Formula & Space group & Case & measured & Functional & Remark & Result \\
\hline
Al$_6$PSb$_5$ & Pmm2, #25 & - & - & DFT-PBEsol & doubtful & static dielectric constant 13.1 \\
ordered Nb$_2$In$_{0.5}$Ga$_{0.5}$ & C2/m, #12 & - & - & MS-B86bl & - & average volume per atom 18.1 Å³/atom \\
ordered Ga$_{0.5}$Al$_{0.5}$N & R-3m, #166 & - & - & DFT-PBEsol & - & average volume per atom 8.8 Å³/atom \\
ordered Al$_{1.5}$Ga$_{0.5}$O$_3$ & Pc, #7 & +2% axial strain along [010] at fixed cross-section & - & DFT-r2SCAN & - & strain energy E$_s$ 4.813 meV per atom; uniaxial stress σ (positive in tension) 8.716 GPa \\
LaMnCoP$_2$ & I-4m2, #119 & - & - & DFT-HSE06 & - & softest optical mode frequency at q = 0 (negative if unstable) 131.7 cm-1 \\
Co4Al3Ge & P4/mmm & -3% biaxial strain in the (001) plane & - & DFT (LDA) & - & electronic density of states near the Fermi level (within about 0.2 eV) 0.637 states/eV per atom; largest atomic spin magnetic moment 0.003 μ_B \\
ZrO2 & P42/nmc & -1% biaxial strain in the (100) plane & ZrO2 (tetragonal, P42/nmc): refractive index = 2.05 (film, visible region, approximate) & G0W0+BSE & - & real part of the complex refractive index at 589 nm with excitonic effects 2.348 \\
Ba3HfZr2O9 & P-3m1 & - & - & MACE-MPA-0 (machine-learned potential) & - & bulk modulus B$_0$ 153 GPa \\